Simulation summary

NiRuMo6 (#200), Mn_Ni, 1 in 4 | GGA-PBEsol | density of states within about 0.4 eV of the Fermi level: 1.082 states/eV per atom | spin polarisation near the Fermi level: 3.80 % | net spin moment of the cell: 0.927 μB | largest spin moment on one atom: 1.818 μB
Ni3Ga (Pm-3m), (111) surface, 4.1 Å film | GGA-PBE (remark: doubtful: it includes the strain energy of another functional's geometry) | surface energy: 1.58 J/m2
WSSe, Cr_W in a sheet, 8.33% Cr | GGA-PBEsol (remark: doubtful) | electron affinity: 3.76 eV
Si3C, slab cut parallel to the (11-20) plane, about 8 Å thick, with Sn for the outermost Si | LDA | work function: 4.30 eV